First-principles data

compound  system  method  atoms-in-molecules (AIM) charge on Re [e]  Hirshfeld spin moment of Re [Bohr magnetons]  total magnetisation [Bohr magnetons]  shortest Re-C distance [Å]
one rhenium atom on a free-standing graphene sheet with a double-vacancy defect  where it lands  r²SCAN+rVV10  1.22  0.95  1  2.02